First-principles data

Nb2MoN3 (Immm) | LDA | computed band gap: 0.00 eV
ordered Ga0.5Al0.5Sb (P-4m2) | GGA-PBEsol | computed smallest direct gap: 0.591 eV
Sr2HfSnO6 (Fm-3m), P = 6 GPa | GW (G₀W₀@PBE) | computed smallest direct gap: 5.750 eV
Pb2HfTiO6 (P4mm) | GGA-PBEsol (remark: doubtful) | mean electron effective mass: 0.94 electron masses
ordered Cd0.2Zn0.8Se (I-4m2) | GGA-PBE | volume: 25.3 Å³ per atom
InAl3O6 (Cm) | SevenNet-0 (machine-learned potential) | shear modulus (Hill average): 67.33 GPa | Young's modulus (Hill average): 176.3 GPa | Poisson's ratio (Hill average): 0.310 | longitudinal speed of sound in a polycrystal: 7.402 km/s | transverse speed of sound in a polycrystal: 3.887 km/s | elastic Debye temperature: 584.2 K
CdVAsO6 (P-1) | GGA-PBEsol (remark: doubtful) | mean electron effective mass: 2.74 electron masses
Cd5SSe4 (R3m) | Stillinger-Weber (force field) | bulk modulus: 55 GPa